Calculated properties

La2O3-HfO2 glass (37 mol% La2O3, balance HfO2)
functional: r²SCAN+rVV10
remark: a learned potential made the glass
harmonic specific heat at 500 K: 0.339 kJ/(kg K)
harmonic specific heat at 600 K: 0.347 kJ/(kg K)

Si0.95Zr0.05OxNy glass (N/(N+O) = 0.95)
functional: r²SCAN+rVV10
remark: a learned potential made the glass
harmonic specific heat at 500 K: 0.900 kJ/(kg K)
harmonic specific heat at 600 K: 0.966 kJ/(kg K)

non-crystalline Mo79Ge21
functional: r²SCAN
remark: a learned potential made the glass; some cells are partly ordered
harmonic specific heat at 100 K: 0.170 kJ/(kg K)
harmonic specific heat at 150 K: 0.217 kJ/(kg K)
harmonic specific heat at 200 K: 0.239 kJ/(kg K)
harmonic specific heat at 250 K: 0.251 kJ/(kg K)
harmonic specific heat at 300 K: 0.257 kJ/(kg K)
harmonic specific heat at 400 K: 0.264 kJ/(kg K)

La2O3-HfO2 glass (44.9 mol% La2O3, balance HfO2)
functional: r²SCAN+rVV10
remark: a learned potential made the glass
harmonic specific heat at 500 K: 0.343 kJ/(kg K)
harmonic specific heat at 600 K: 0.351 kJ/(kg K)